Simulation summary

Task: estimate the PET-OMAD-S (machine-learned potential) result for monoclinic Au7Ag2In2 (space group C2/m).
Answer: lowest optical phonon at the zone centre (negative if imaginary) 28.36 cm⁻¹

Q: What does r2SCAN give for orthorhombic AuSnInSe3 (space group Cmcm)?
A: The hole mass (harmonic mean over directions) is 0.347 m_e.

Task: estimate the HSEsol result for a monoclinic CaAuBiSe3(010) slab (space group P21/m) (8.1 Å thick film).
Answer: electron affinity 3.74 eV

Q: What does r2SCAN give for the neutral palladium vacancy (site 1 of 4) in monoclinic Sr3YPd8 (space group Cm) (supercell size: 36 atoms)?
A: The mean outward shift of the defect site's first shell of neighbours is -0.005 Å and the largest shift of a host atom is 0.285 Å.

Task: estimate the HSE06 result for sodium on the rubidium site in orthorhombic Rb2MnSe2 (space group Ibam) (on 1 of 12 sublattice sites) (remark: not the ground state).
Answer: lattice constant a 7.317 Å, lattice constant b 13.73 Å, lattice constant c 6.683 Å, mean distance from the doped site to its 10 nearest neighbours 3.612 Å and change in volume per atom -1.532 %

Task: estimate the mTASK result for an orthorhombic ZrTa5C6(010) slab (space group Cmmm) (13.4 Å thick film).
Answer: density of states within about 0.2 eV of the Fermi level 0.255 states/eV per atom

Q: What does PBEsol give for a tetragonal Ti2Pd2GaSb(110) slab (space group I-42d) (8.5 Å thick film)?
A: The surface energy is 1.76 J/m².

Task: estimate the rVV10 result for a sheet of SrCaI4 (space group P2/m) (2 layers).
Answer: calculated band gap 3.60 eV